hybrid DFT (HSE06) gives C on Hf's site near the interface of amorphous HfO2 on amorphous SiO2 (0.1 Å into the amorphous SiO2 from interface 2, at a site bonded to 7 O) (remark: one site in one model; a metastable level; includes a wider rearrangement of the stack; not converged with the cell's size; this method missed its lab check; includes rebonding) an energy of the vertical +1 → 0 charge transition level measured from the valence band edge of amorphous HfO₂ of 2.49 eV, an E(q = 0, geometry of q = +1) − E(q = 0, relaxed geometry) of 1.82 eV and a ΔQ = (Σ mi ΔR_i²)^½ between charge states +1 and 0 of 7.6 amu^½ Å.